First-principles data

Ti4RuFe3 (I4/mmm) (I4/mmm chemical order, 50% hetero-pairs) was studied in PBEsol, where its calculated band gap equals 0.00 eV.

Ba2SrTlO (P4/mmm) was studied in LDA, where its volume equals 29.1 Å³ per atom.